Calculated properties

CF3OCH2⁺ formation from gas-phase CF3OCH3 (e⁻ + CF3OCH3 → CF3OCH2⁺ + H + 2e⁻) (parent molecule: methyl trifluoromethyl ether) was studied in CCSD(T)//ωB97X-D3(BJ), where its thermochemical onset at 0 K equals 12.37 eV.
Within transition-state theory on optB88-vdW//r2SCAN+rVV10, the reaction [C4H7O]* + HfCl4 → Cl* + [C4H7O]HfCl3* at a full inhibitor layer of butanal (bound by butanal → C4H7O* + ½ H2; 6.1 per nm²) on pristine Co(0001) (1.47 nm² slab cell, gas phase at 10 Pa) (remark: not checked against measurements; a higher saddle may lie on the way; from a constrained structure, not a true saddle; the top may be a constrained point on the way into the layer; with estimated vibrations) is found to have an Arrhenius activation energy referenced to the adsorbed state at 250 °C of 3.02 eV, a log10 of the forward rate constant from the adsorbed state (s⁻¹) at 250 °C of -17.0, a base-10 logarithm of the reverse rate coefficient in s⁻¹ at 250 °C of 5.8 and a log10 of the forward rate per site in s⁻¹ at 250 °C, ignoring the reverse reaction of -25.9.
the gas-phase reaction CH3CHCO → CH3CH + CO was studied in r2SCAN+rVV10//PBE0-D3(BJ) (remark: not checked against measurements), where its heat of reaction, ΔH, at 298 K equals 314.4 kJ/mol.
Within ωB97X-D3(BJ), gaseous TiCp (name: (cyclopentadienyl)titanium) (remark: a ground state's spin is unsure) is found to have a shortest distance from the central titanium atom to a ligand carbon atom of 2.346 Å and a longest Ti(center)–C(ligand) distance of 2.412 Å.
Within rev-vdW-DF2 on r2SCAN+rVV10 geometries, the reaction Si-O + H2O → Si-OH + H-O of one molecule with one Si-O bond in a-SiOCN (11 at.% H, Si40O40N18C10H14 supercell) (one representative site, d(Si–O) = 1.62 Å, ∠Si–O–Si = 120°, attacked Si bound to 3 O + 1 N, leaving O to 2 Si) (remark: the same calculation in r2SCAN+rVV10 missed its lab check on reaction energies; the glass is a bond-switching model; the attacked bond doesn't fully break) is found to have a net reaction energy E_rxn (reference: molecule in vacuum and empty glass matrix, negative values favorable) of 1.01 eV.
Within r2SCAN+rVV10, the reaction O-H* + SiH2(NEt2)2 → O-SiH(NEt2)2* + H2 (first ligand exchange) on a-SiO2 surface with an areal OH density of 4.1 × 10¹⁴ cm⁻² (1.45 nm² surface cell) (remark: not checked against measurements; one patch of a glass that a learned potential made) is found to have an energy of adsorption of the unreacted species (exothermic taken as negative) of -1.21 eV, a ΔE_rxn (separated reactants → separated products) of -2.00 eV, a net energy change from isolated reactants to isolated products at the most favorable site examined of -2.07 eV, an energy of reaction with all products still adsorbed, relative to the isolated reactants of -2.06 eV and a desorption energy of the gas-phase product of 0.06 eV.
The band of the umbrella of CH3 bonded to Si (3 modes per cell) at the reacting site after the step N-H* + SiMe3(NMe2) → N-SiMe3* + HNMe2 on AlN(10-10), with one NH2 on each top Al and one H on each top N (0.9 nm² cell) was studied in rev-vdW-DF2 (remark: the product may have lower forms), where its intensity-weighted average harmonic wavenumber equals 1234 cm-1.
An O atom (bonded to 3 Ga; 1.84 Å from the defect) at interstitial H (charge -1; as a hydroxyl; nearest metals Ga at 2.6 Å, Ga at 2.6 Å, In at 2.8 Å, Ga at 3.1 Å and Ga at 3.1 Å) in indium gallium oxide (amorphous, 1 In per 5 Ga) was studied in DFT (r2SCAN) (remark: not checked against measurements; a learned potential made the glass; metals trap two of the electrons, and in HSE06 such forms are almost never as stable as charge +1; without the cell's charged background, about 0.2 eV higher per unit of positive charge; with the core hole its sign may differ), where its initial-state ΔBE(O 1s) vs. the O mean in the defect-free film equals 0.55 eV and its O 1s BE shift (initial state only, same atom, defective minus pristine) equals 0.35 eV.